Computed values

r2SCAN+rVV10 gives a free-standing (011) film of 4 cation layers cut from polar orthorhombic (Pca21) HfO2 (polar axis c, with 3 H2O taken up on each face and 1 × (H⁺ taken off on the positive face and H⁺ added on the negative face) per 37 Å² cell) (remark: not checked against measurements; some molecules are loosely bound and turn easily; sensitive to the arrangement of H) a vacuum level at the polarization's positive face minus that at its negative face of -0.14 eV and a change in ionisation energy from the bare film (from the bulk band edge, mean of both faces) of 0.05 eV.